Formula	Method	Remark	Em(S_Ru–V_Ru) along [1-210] [eV]	Em(S_Ru–V_Ru) along [10-1-4] [eV]	Em(S_i) along [1-210], interstitial or interstitialcy [eV]	Em(S_i) along [10-1-4], interstitial or interstitialcy [eV]
S diffusion along the (20-21)[1-210] symmetric tilt grain boundary in hcp Ru	DFT (r2SCAN)	this method missed its lab check	1.75	3.44	1.21	3.32